Computed values

- Na4CuPd3O8 [C2/m]: r²SCAN shifted to the HSE06 gap long-wavelength index of refraction 2.42, high-frequency dielectric constant 5.88, optical constant n at 589 nm 2.67, birefringence in the long-wavelength limit 0.471, optical anisotropy Δn (589 nm) 0.715, threshold energy for direct absorption of 1 per micrometer 2.61 eV
- NaScMo2O8 [P-3m1]: r²SCAN shifted to the HSE06 gap long-wavelength index of refraction 1.91, high-frequency dielectric constant 3.66, optical constant n at 589 nm 1.96, birefringence in the long-wavelength limit 0.039, optical anisotropy Δn (589 nm) 0.039, Abbe coefficient 28
- Cs2CuHgBr6 [I4/mmm]: r²SCAN+rVV10 shifted to the HSE06 gap long-wavelength index of refraction 2.20, high-frequency dielectric constant 4.84, optical constant n at 589 nm 2.22, birefringence in the long-wavelength limit 0.128, optical anisotropy Δn (589 nm) 0.103, threshold energy for direct absorption of 1 per micrometer 1.64 eV
- Na2CeN2 [P-3m1]: r²SCAN+rVV10 shifted to the HSE06 gap long-wavelength index of refraction 2.52, high-frequency dielectric constant 6.34, optical constant n at 589 nm 2.77, birefringence in the long-wavelength limit 0.272, optical anisotropy Δn (589 nm) 0.381, Abbe coefficient 6.3
- Th3P4-type Th3As4: r²SCAN+rVV10 shifted to the HSE06 gap long-wavelength index of refraction 4.38, high-frequency dielectric constant 19.2, optical constant n at 589 nm 3.95, threshold energy for direct absorption of 1 per micrometer 0.84 eV, calculated absorption onset relative to the band gap 0.25 eV, threshold energy for direct absorption of 10 per micrometer 1.21 eV
- ZrVI6 [P-31m]: r²SCAN+U+rVV10 shifted to the HSE06 gap long-wavelength index of refraction 2.36, high-frequency dielectric constant 5.57, optical constant n at 589 nm 2.86, birefringence in the long-wavelength limit 0.254, optical anisotropy Δn (589 nm) 0.961, threshold energy for direct absorption of 1 per micrometer 2.21 eV
- AgInI2 [C2/m]: r²SCAN+rVV10 shifted to the HSE06 gap long-wavelength index of refraction 2.46, high-frequency dielectric constant 6.03, optical constant n at 589 nm 2.71, birefringence in the long-wavelength limit 0.121, optical anisotropy Δn (589 nm) 0.238, threshold energy for direct absorption of 1 per micrometer 2.38 eV
- Cs2VCl5F [I4mm]: r²SCAN+U+rVV10 shifted to the HSE06 gap long-wavelength index of refraction 1.78, high-frequency dielectric constant 3.19, optical constant n at 589 nm 1.84, birefringence in the long-wavelength limit 0.005, optical anisotropy Δn (589 nm) 0.002, Abbe coefficient 16
- Bi2FeGaO6 [P1]: r²SCAN+U shifted to the HSE06 gap long-wavelength index of refraction 2.27, high-frequency dielectric constant 5.14, optical constant n at 589 nm 2.36, birefringence in the long-wavelength limit 0.108, optical anisotropy Δn (589 nm) 0.124, Abbe coefficient 18
- P4ON6 [Pc]: r²SCAN shifted to the HSE06 gap long-wavelength index of refraction 1.82, high-frequency dielectric constant 3.32, optical constant n at 589 nm 1.85, birefringence in the long-wavelength limit 0.092, optical anisotropy Δn (589 nm) 0.097, Abbe coefficient 47
- Rb2SiAs2 [Ibam]: r²SCAN+rVV10 shifted to the HSE06 gap long-wavelength index of refraction 2.45, high-frequency dielectric constant 6.01, optical constant n at 589 nm 2.77, birefringence in the long-wavelength limit 0.368, optical anisotropy Δn (589 nm) 0.564, threshold energy for direct absorption of 1 per micrometer 2.26 eV
- V2O3F3 [P1]: r²SCAN+U shifted to the HSE06 gap long-wavelength index of refraction 2.07, high-frequency dielectric constant 4.31, optical constant n at 589 nm 2.22, birefringence in the long-wavelength limit 0.095, optical anisotropy Δn (589 nm) 0.107, Abbe coefficient 7.3
- SrV2O4 [Pmmn]: r²SCAN+U shifted to the HSE06 gap long-wavelength index of refraction 2.06, high-frequency dielectric constant 4.23, optical constant n at 589 nm 2.16, birefringence in the long-wavelength limit 0.251, optical anisotropy Δn (589 nm) 0.408, threshold energy for direct absorption of 1 per micrometer 2.88 eV
- C8H6N4OS [P-1]: r²SCAN+rVV10 shifted to the HSE06 gap long-wavelength index of refraction 1.82, high-frequency dielectric constant 3.31, optical constant n at 589 nm 1.87, birefringence in the long-wavelength limit 0.194, optical anisotropy Δn (589 nm) 0.207, Abbe coefficient 22
- Ca2AlF7 [Pnma]: r²SCAN shifted to the HSE06 gap long-wavelength index of refraction 1.42, high-frequency dielectric constant 2.01, optical constant n at 589 nm 1.42, birefringence in the long-wavelength limit 0.014, optical anisotropy Δn (589 nm) 0.015, Abbe coefficient 120
- PrP5O14 [P21/c]: r²SCAN shifted to the HSE06 gap long-wavelength index of refraction 1.60, high-frequency dielectric constant 2.57, optical constant n at 589 nm 1.61, birefringence in the long-wavelength limit 0.022, optical anisotropy Δn (589 nm) 0.022, Abbe coefficient 79 [experimental value: refractive index = 1.65 (monoclinic I)]